triclinic C20H13F3N2O2 in P-1
functional: r2SCAN+rVV10
nearest-neighbour bond length d(C–H): 1.08 Å
nearest-neighbour bond length d(C–O): 1.22 Å
nearest-neighbour bond length d(O–N): 1.26 Å
smallest nitrogen–nitrogen separation d_min: 1.28 Å
nearest-neighbour bond length d(C–F): 1.34 Å
smallest carbon–carbon separation d_min: 1.38 Å

SrAg2Se2 in P-3m1
functional: r2SCAN+rVV10
nearest-neighbour bond length d(Ag–Se): 2.73 Å
nearest-neighbour bond length d(Sr–Se): 3.08 Å